DFT results

We ran r2SCAN on r2SCAN+rVV10 geometries on a surface Al atom (bonded to 3 O, and to F of the adsorbate; 0.3 Å above the adsorbate-free surface's top heavy atom) beside intact adsorbed WF6 on clean α-Al<sub>2</sub>O<sub>3</sub>(0001) slab (adsorption density 0.73 nm⁻²) (remark: partly dissociated, with a bond stretched by over 18%; at best metastable, as a reacted form is lower; a bond of the surface opens) and found that its Bader charge on Al in the ground state is 2.49 e and its net Bader charge of the core-ionized aluminum atom, core-hole charge included is 2.99 e.
When Si on Al's site in wurtzite AlN (P63mc) (charge +1, atom: Al with 4 N at 1.87 to 1.95 Å, 3.1 Å from the defect) is calculated with DFT-r2SCAN, the ground-state Bader charge of Al is 2.40 e and the defect-induced change in the Bader charge on aluminum is 0.00 e.